compound, symmetry, system, functional, remark, ⁶⁹Ga quadrupolar coupling constant CQ [MHz], Voronoi atomic spin population ρ [electrons]
β-Ga2O3, C2/m, "vacancy of Ga, charge 0, spin 1/2, on the Ga site with 4 O at a mean 1.84 Å, about C1 symmetry, nucleus: Ga with 5 O at 1.87 to 2.08 Å, part of the defect, 3.19 Å from the atom with the most spin", DD-PBE0 on HSE06 geometries, this charge is never the stable one, -27.1, -0.001
α-GaN, -, "complex of an interstitial F atom and an interstitial H atom, charge +1, spin 1/2, about C1 symmetry, nucleus: Ga with 4 N at 1.90 to 1.94 Å, 1.9 Å from the atom with the most spin", r2SCAN on HSE06 geometries, "a lower, rearranged state exists", 27.3, -0.004
ZnGaInO4, P2/m, "missing Ga atom, Ga and Zn ordered in rows, charge 0, spin 1/2, about C1 symmetry, nucleus: Ga with 4 O at 1.78 to 1.89 Å, 4.01 Å from the atom with the most spin", PBEsol on HSE06 geometries, the state is in doubt, -21.8, 0.000